First-principles data

* FeIn2Rh4Zn [P4/mmm, no. 123], neutral Rh vacancy (V(Rh)), supercell of 32 atoms: DFT (r2SCAN) mean radial shift ⟨Δr⟩ of the defect's first neighbours (negative if inward) -0.059 Å, max. displacement of host atoms 0.129 Å
* Y12In3Al [P4/mmm], neutral In-on-Y antisite (site 5 of 5), 32-atom cell: DFT (r2SCAN) mean radial shift ⟨Δr⟩ of the defect's first neighbours (negative if inward) -0.012 Å, max. displacement of host atoms 0.596 Å
* Y4Ni2InSn4 [P-1], neutral Y vacancy (16-fold site), 33-atom cell: DFT (r2SCAN) mean radial shift ⟨Δr⟩ of the defect's first neighbours (negative if inward) -0.023 Å, max. displacement of host atoms 0.171 Å
* InNi3S2Sn [R-3m, no. 166], neutral In vacancy (V(In)), supercell of 28 atoms: DFT (r2SCAN) mean radial shift ⟨Δr⟩ of the defect's first neighbours (negative if inward) 0.098 Å, max. displacement of host atoms 0.105 Å
* AgAs4Cu3La2 [P-4m2, no. 115], neutral La vacancy (V(La)), supercell of 30 atoms: DFT (r2SCAN) mean radial shift ⟨Δr⟩ of the defect's first neighbours (negative if inward) -0.058 Å, max. displacement of host atoms 0.323 Å
* Ag2Al2Ba [I4/mmm, no. 139], neutral Ag vacancy (V(Ag)), supercell of 25 atoms: DFT (r2SCAN) mean radial shift ⟨Δr⟩ of the defect's first neighbours (negative if inward) -0.145 Å, max. displacement of host atoms 0.668 Å
* LaNi4Zn2 [I4/mmm, no. 139], neutral antisite La on the Zn sublattice (La(Zn)), supercell of 28 atoms: DFT (r2SCAN) mean radial shift ⟨Δr⟩ of the defect's first neighbours (negative if inward) 0.157 Å, max. displacement of host atoms 0.195 Å
* BaGa2Pt2 [P4/nmm, no. 129], neutral Ga vacancy (V(Ga)) (5-fold site), supercell of 30 atoms: DFT (r2SCAN) mean radial shift ⟨Δr⟩ of the defect's first neighbours (negative if inward) -0.025 Å, max. displacement of host atoms 0.531 Å
* LaTe3Zr [C2/m, no. 12], neutral Zr vacancy (V(Zr)), supercell of 30 atoms: DFT (r2SCAN) mean radial shift ⟨Δr⟩ of the defect's first neighbours (negative if inward) 0.039 Å, max. displacement of host atoms 0.135 Å
* HfZrAl4 [F-43m], neutral Zr vacancy, 24-atom cell: DFT (r2SCAN) mean radial shift ⟨Δr⟩ of the defect's first neighbours (negative if inward) 0.011 Å, max. displacement of host atoms 0.043 Å
* Al3La3PdSi2 [P31m, no. 157], neutral antisite Si on the Al sublattice (Si(Al)), supercell of 27 atoms: DFT (r2SCAN) mean radial shift ⟨Δr⟩ of the defect's first neighbours (negative if inward) 0.213 Å, max. displacement of host atoms 0.357 Å
* Fe3SnTa2 [P63/mmc, no. 194], neutral Ta vacancy (V(Ta)), supercell of 36 atoms: DFT (r2SCAN) mean radial shift ⟨Δr⟩ of the defect's first neighbours (negative if inward) 0.000 Å, max. displacement of host atoms 0.173 Å
* F8Ge2V [C2/m, no. 12], neutral F vacancy (Vac(F)) (next to 1 V), supercell of 33 atoms: rVV10 mean radial shift ⟨Δr⟩ of the defect's first neighbours (negative if inward) 0.416 Å, max. displacement of host atoms 0.992 Å
* IrRh3Cu3 [P63/m], neutral Ir vacancy, 28-atom cell: DFT (r2SCAN) mean radial shift ⟨Δr⟩ of the defect's first neighbours (negative if inward) -0.026 Å, max. displacement of host atoms 0.046 Å
* Al4Ga4N7P [Cm, no. 8], neutral Al vacancy (V(Al)) (site 2 of 4), supercell of 32 atoms: DFT (r2SCAN) (remark: doubtful: a label or description may not fit the structure that was computed) mean radial shift ⟨Δr⟩ of the defect's first neighbours (negative if inward) -0.002 Å, max. displacement of host atoms 2.837 Å
* yttrium nickelate [R-3c, no. 167], neutral Y vacancy (V(Y)), supercell of 40 atoms: DFT (r2SCAN) (remark: doubtful: the cell's symmetry or starting geometry may have kept it from a lower structure) mean radial shift ⟨Δr⟩ of the defect's first neighbours (negative if inward) 0.004 Å, max. displacement of host atoms 0.223 Å